HSE06-D3(BJ)//r²SCAN+rVV10 run on LaF3(0001), ligand transfer F* + AlCl(CH3)2 → CH3* + AlFCl(CH3), which hands CH3 to a top La atom (originally bonded to 9 F; already with 1 CH3 in place of as many F), 1.33 nm² cell (remark: not checked against measurements; the ligand ends on another atom) finished: ΔE_r from isolated reactants to desorbed products = 0.97 eV, energy change on desorption of the gaseous product = 1.38 eV
PBEsol on HSE06 geometries run on wurtzite AlN [P63mc], Ge on Al's site next to a vacancy of Al, charge 0, spin 1, about C1 symmetry, nucleus: Al with 4 N at 1.87 to 1.89 Å, 1.87 Å from the atom with the most spin, the higher in isotropic coupling's size of 2 such finished: e²qQ/h of ²⁷Al = -3.54 MHz, Voronoi spin population of the atom = 0.001 electrons